HgCdIn6Ge6Sb2O28 (space group R-3m) by r2SCAN → theoretical density 7.30 g/cm³, E$_{compound}$ − E$_{competing}$ phases 26 meV atom⁻¹, cohesive energy of the solid 4.51 eV atom⁻¹
monoclinic Sr$_2$SiO$_4$ by HSE06 → calculated direct band gap 6.47 eV